Computed values

crystal	symmetry	functional	result
Mg₃ZrTi₂N₆	C2/m, monoclinic	r²SCAN	elastic stiffness C46 -23.8 GPa
CuP2	C2/c	r²SCAN	resistivity × MFP, worst axis 31.8 ×10⁻¹⁶ Ω m²